* PtCo₂Y₅ in Fmmm, Fe substituting for Co (Fe_Co), substitution level 1/8: PBEsol energy of substitution 0.47 eV
* Zn₇CdS₈ in Pm, Al substituting for Zn (Al_Zn) (site 4 of 7), substitution level 1/14: r2SCAN energy of substitution 1.29 eV
* Ca3N2 in R-3c, Ag substituting for Ca, 1 in 18: HSE06 (remark: doubtful: it includes the strain energy of another functional's geometry) energy of substitution 3.40 eV
* Ga₂InSb₃ in P3m1, Sn substituting for Sb (Sn_Sb) (site 3 of 6), substitution level 1/18: SCAN+rVV10 (remark: doubtful: it includes the strain energy of another functional's geometry) energy of substitution 0.45 eV
* Ga₂Te₅ in I4/m, Ta substituting for Te (Ta_Te) (3-fold site), substitution level 1/20: HSE06 (remark: doubtful: it includes the strain energy of another functional's geometry) energy of substitution 3.45 eV
* VMoW₂Se₈ in Pmm2, Sb substituting for W (Sb_W) (site 2 of 2), substitution level 1/4: HSE06 (remark: doubtful: it includes the strain energy of another functional's geometry) energy of substitution 4.92 eV
* Al₃CuPd₂La₃ in P31m, Y substituting for La (Y_La), substitution level 1/9: SevenNet-0 (machine-learned potential) energy of substitution -0.15 eV
* BiNiIn in F4̄3m, Al substituting for Ni (Al_Ni), substitution level 1/8: r2SCAN energy of substitution 0.81 eV
* BiPdS in P2₁3, Br substituting for S (Br_S), substitution level 1/8: PET-OMat-S (machine-learned potential) energy of substitution 0.23 eV
* CaGeO₃ perovskite in Pnma, Sr substituting for Ca (Sr_Ca), substitution level 1/8: SevenNet-l3i5 (machine-learned potential) energy of substitution 0.43 eV
* Zr₂Si₂TeSe in P4mm, Ge substituting for Si (Ge_Si), substitution level 1/8: r²SCAN+rVV10 energy of substitution 0.06 eV
* VNaO₂F₂ in P2₁, K substituting for Na (K_Na), substitution level 1/4: HSE06 (remark: doubtful: it includes the strain energy of another functional's geometry) energy of substitution 0.04 eV
* CoTi₄ in I4/m, Fe substituting for Co (Fe_Co), substitution level 1/5: PBEsol energy of substitution 0.06 eV
* MgIr2Sn2 in P2/c, Al substituting for Sn (4-fold site), 1 in 12: r2SCAN energy of substitution -0.74 eV
* AlGaSc₂N₄ in Pm, Zn substituting for Ga (Zn_Ga), substitution level 1/4: MACE-MPA-0+D3(BJ) (machine-learned potential) energy of substitution 1.60 eV
* PtRh₂YB in P2/m, Hf substituting for Y (Hf_Y), substitution level 1/6: PBEsol energy of substitution 0.68 eV
* VSc₃O₇ in C222₁, Sn substituting for vanadium (Sn_V), substitution level 1/4: r2SCAN energy of substitution 4.90 eV
* GaCuPd₂Sc₄ in R3̄m, Ge substituting for Ga (Ge_Ga), substitution level 1/4: optB88-vdW (remark: doubtful: it includes the strain energy of another functional's geometry) energy of substitution -0.16 eV
* MoW₃S₅Te₃ in Pm, N substituting for S (N_S) (site 4 of 5), substitution level 1/10: rVV10 energy of substitution 1.16 eV
* W₄NbCN₄ in P3m1, O substituting for N (O_N) (site 2 of 4), substitution level 1/16: r²SCAN+D3(BJ)-ATM energy of substitution -0.56 eV
* Ru₂TaTi₃ in P4/mmm, Zr substituting for Ta (Zr_Ta), substitution level 1/4: r²SCAN+SOC energy of substitution 0.17 eV
* SeS in P2₁2₁2₁, Sb substituting for S (Sb_S) (site 2 of 2), substitution level 1/16: HSE06+D3(BJ) energy of substitution 0.64 eV
* Ge₉C in R3m, Ga substituting for Ge (Ga_Ge) (site 8 of 9), substitution level 1/36: PBEsol energy of substitution 0.20 eV
* MgPd9Cu2 in P4/mmm, Zn substituting for Cu, 1 in 8: r2SCAN energy of substitution -1.04 eV
* C in P6/mmm, substitutional N atom (N_C), substitution level 1/36: r²SCAN+rVV10 (remark: doubtful) energy of substitution 0.89 eV
* W₂N₃, C substituting for N (C_N) (3-fold site) in a sheet, substitution level 1/21: r2SCAN energy of substitution 2.26 eV
* Co₃RuSr₂Ge₄ in C222, Pb substituting for Ge (Pb_Ge) (next to 4 Co), substitution level 1/12: HSE06 (remark: doubtful: it includes the strain energy of another functional's geometry) energy of substitution 1.33 eV
* Al₅FeSc in P4/mmm, Os substituting for Fe (Os_Fe), substitution level 1/4: PET-OMat-S (machine-learned potential) energy of substitution -0.38 eV
* scheelite scandium vanadate, Na at the Sc position, 1 in 4: r²SCAN+D3(BJ) energy of substitution 9.04 eV
* Cd₅S₃Se₂ in Cm, Te substituting for S (Te_S) (site 1 of 2), substitution level 1/9: PBEsol energy of substitution 0.67 eV
* Zn₄Cd₄SSe₇ in Pm, Tl substituting for Cd (Tl_Cd) (site 4 of 4), substitution level 1/8: r²SCAN+D4 energy of substitution 1.63 eV
* Al₂Ti in Cmmm, In substituting for Ti (In_Ti), substitution level 1/12: r²SCAN+SOC energy of substitution 2.72 eV